Computed values

Si on the O site (Si_O) in MgZnO2 in Pmc21 (ordered alloy, substitution at a 2a site surrounded by 2 magnesium and 2 zinc atoms, on average 1.98 Å away) was studied in r²SCAN, where its Bader charge of the Si atom in charge state +6 equals 3.31 e, its Bader charge of the Si atom in charge state +4 equals 2.40 e, its Bader charge of the Si atom in charge state +3 equals 2.32 e and its Bader charge of the Si atom in charge state +2 equals 2.20 e.